Calculated properties

CdCu2S2SnTe2 (Fmm2, #42) by vdW-DF2 -> formation energy -0.35 eV/atom
ordered Hf0.5Zr1.5Au (P4mm, #99) by r2SCAN -> formation energy -0.46 eV/atom
Al-Ru compound Al3Ru2 (P-3m1, #164) by RPA@r2SCAN -> formation energy -0.42 eV/atom
Co4CdInGe4 (cobalt cadmium indium germanide) (C2/m, #12) by PBEsol -> formation energy -0.07 eV/atom
BeAg2SiS4 (I-4) by PET-OMat-S (machine-learned potential) -> formation energy -0.56 eV/atom
ScIr3B2 (P6/mmm) by MACE-MPA-0 (machine-learned potential) -> formation energy -0.65 eV/atom
Sc-Al compound Sc4Al3 (P6/mmm, #191) by PBEsol -> formation energy -0.33 eV/atom
SrAlPt2Sn (I-4m2) by HSE06 (remark: doubtful: it includes the strain energy of another functional's geometry) -> formation energy -0.91 eV/atom
V-W compound V3W5 (Im-3m, #229) by HSE06 -> formation energy -0.09 eV/atom
BFS (P21/m, #11) by r2SCAN+D3(BJ) -> formation energy -1.57 eV/atom
TaIrSi (tantalum iridium silicide) (F-43m, #216) by r2SCAN -> formation energy -0.84 eV/atom
AsCu2SiSr (I4mm, #107) by optB88-vdW -> formation energy -0.50 eV/atom